Q: What does MACE-MPA-0+D3(BJ) (machine-learned potential) give for ordered Sc0.25Al0.5In0.25N (Pmmm) (remark: doubtful: the cell and its end members may not have kept one structure)?
A: The E_mix (ref. Sc3InN4 and Al3InN4, both Pmmm) is 113.1 meV/atom.